First-principles data

[HSE06] LaRhTeO6 [P-31c]: calculated Eg = 4.12 eV
[r²SCAN] DyMnSi [Pnma] (remark: 4f levels left out): calculated Eg = 0.00 eV
[GW (G0W0 from r2SCAN)] ZrSnO3 [R-3], start: r²SCAN: calculated Eg = 3.53 eV
[GW (G0W0 from r2SCAN)] CdBeTe2 [Pna2_1], start: r²SCAN: calculated Eg = 3.12 eV
[HSEsol] wurtzite-derived Mg2SbN3 [Cmc2_1]: calculated Eg = 2.79 eV
[r2SCAN+rVV10] Pr2Cu2Sn3 [Cmcm] (remark: 4f levels left out): calculated Eg = 0.00 eV
[DD-r2SCANH with spin-orbit coupling] Rb2GeTeO6 [R3]: calculated Eg = 6.44 eV
[r²SCAN] Cu4P3Se4 [P-1]: calculated Eg = 1.07 eV
[HSE06] Dy2TlN [P6_3/mmc] (remark: 4f levels left out): calculated Eg = 0.00 eV
[G0W0 with spin-orbit coupling] TiSn9O20 [C2/m]: calculated Eg = 3.64 eV
[HSE06] Na2Te2O7 [Imma]: calculated Eg = 2.69 eV
[r2SCAN+rVV10] Cu2SiTe3 [Imm2]: calculated Eg = 0.00 eV
[HSEsol] Pb3TiO5 [P2_1]: calculated Eg = 3.44 eV
[HSE06] Pt(CH5N)2(C5H6ON3)2·4H2O [P-1]: calculated Eg = 3.61 eV
[HSE06] TmAgTe2 [P3m1] (remark: 4f levels left out): calculated Eg = 1.75 eV
[r²SCAN] HfTa5C5 [Cm]: calculated Eg = 0.00 eV
[r²SCAN] TcAl15C8 [P3m1]: calculated Eg = 0.00 eV
[r2SCAN0] Ba7Sr8MnO16 [C2/m]: calculated Eg = 4.29 eV
[r²SCAN] MgIr7 [Fm-3m]: calculated Eg = 0.00 eV
[DD-r2SCANH with spin-orbit coupling] AgMg2GaTe4 [I-42m]: calculated Eg = 2.32 eV
[HSE06] MgCdPo2 [R3m]: calculated Eg = 0.88 eV
[HSE06] CaCO3 [P-1]: calculated Eg = 6.83 eV
[G0W0 with spin-orbit coupling] Ag2HgGeSeS3 [Cm]: calculated Eg = 0.99 eV
[HSE06] Sr3Ru2O9 [P-1]: calculated Eg = 1.77 eV